First-principles data

Task: estimate the vdW-DF-cx result for the (11-20) surface plane of Be₃ZnS₂Te₂ [R3m] (slab thickness = 9.6 Å).
Answer: ionisation energy 5.50 eV

Q: What does DFT-PBE give for a sheet of WSSe (remark: doubtful)?
A: The ionisation energy is 5.81 eV.